First-principles data

hybrid DFT (HSE06) run on monoclinic hafnia (P2₁/c), (Ta_Hf + Lu_Hf) complex, charge +1, spin 1/2, about C1 symmetry, nucleus: Lu with 7 O at 2.15 to 2.33 Å, part of the defect, 2.33 Å from the atom with the most spin (remark: the isotropic part lacks core polarization) finished: Fermi contact hyperfine coupling of ¹⁷⁵Lu = -22.7 MHz, anisotropic ¹⁷⁵Lu hyperfine constant b (A∥ = a + 2b) = -0.83 MHz